formula & symmetry & theory & remark & highest zone-center phonon frequency [cm-1] \\
\hline
trigonal K2Rb3CsAs2 & P3m1 & PET-OMAD-S (machine-learned potential) & without LO-TO splitting & 128 \\